First-principles data

We ran HISS on Sr2VInAl2S8 in P-42m and found that its total magnetic moment per atom is 0.14 μB per atom.
When a (100) thin film of CaFe₂SiP (~8 Å thick) is calculated with vdW-DF-cx, the total magnetic moment per atom is 0.31 μB per atom.
We ran LDA+U on NiTaO₄ in I4₁md and found that its total magnetic moment per atom is 0.17 μB per atom.
When Ti₄CuNiAl₆ in P3̄m1 is calculated with MS1, the total magnetic moment per atom is 0.33 μB per atom.
We ran rVV10+SOC on a nanosheet of ErHCl in R3̄m (1-layer) and found that its total magnetic moment per atom is 0.83 μB per atom.
We ran BLYP on V2Sn3Te10 in C2/m and found that its total magnetic moment per atom is 0.13 μB per atom.
When ZrTiCo₂Ni₁₂ in I4/mmm is calculated with LDA, the total magnetic moment per atom is 0.41 μB per atom.
We ran PBEsol on a (1 1 0) slab of Heusler NbCo₂Al in Fm3̄m (6.3 Å thick film) and found that its total magnetic moment per atom is 0.04 μB per atom.